First-principles data

When C49 zirconium disilicide is calculated with r2SCAN+D3, the enthalpy of formation is -0.70 eV/atom. In the lab, ZrSi2 (Cmcm) shows a formation enthalpy of -159 kJ/mol (C49, 298 K).

When NaNO2 in Imm2 is calculated with r2SCAN+D3, the enthalpy of formation is -0.97 eV/atom. Experimentally, it has a formation enthalpy of -358.7 kJ/mol (298 K).

We ran HSE06 on monoclinic double perovskite InNbO₆Sr₂ and found that its enthalpy of formation is -2.70 eV/atom.

When Cr3Si in Pm-3n is calculated with BEEF-vdW, the enthalpy of formation is -0.32 eV/atom. Experimentally, it has a formation enthalpy of -138 kJ/mol (298 K).